DFT results

amorphous As2Se3, one NO molecule, at one cell's bottleneck, centred 2.4 Å from the nearest atom of the undisturbed glass, closest contact N to Se 2.61 Å
functional: PBE0-D3(BJ) on r2SCAN+rVV10 geometries
remark: not checked against measurements; a learned potential made the glass; the search can miss sites where the gas takes an electron or reacts
permeation activation energy E_P (maximum along the most favorable pathway through the glass, measured from the free gas): 0.61 eV
diffusion energy barrier ΔE_diff (top of the easiest pathway through the glass, with the lowest-energy site as zero): 0.77 eV

GaN, Li at an interstitial site adjacent to Ga-site Fe, charge +1, spin 5/2, about Cs symmetry, nucleus: Fe with 4 N at 1.96 to 1.99 Å, part of the defect and with the most spin
functional: r2SCAN on HSE06 geometries
site spin magnetisation (Voronoi-cell integration): 3.999 electrons